Simulation summary

[rev-vdW-DF2] IrF6* → IrF5* + F* on Ir(211) precovered with 5.5 H/nm², supercell area of 1.09 nm²: Ir-F distance in the transition state (breaking bond) = 2.41 Å, magnitude of the transition state's imaginary frequency (rigid slab) = 93 cm-1, net Bader charge on the adsorbate in the transition state = -1.38 e, zero-point correction to the forward barrier = -0.01 eV